An ordered monolayer of the amine C6H7N (R-NH2 → RNH2*, R = phenyl) on bare (111)-oriented iridium surface (3.93 molecules/nm², 2 per cell) was studied in optB88-vdW on rev-vdW-DF2 geometries (remark: this kind of calculation missed its lab check; such changes were mostly too negative; noisy by about 0.05 eV), where its work function change upon coating equals -2.63 eV.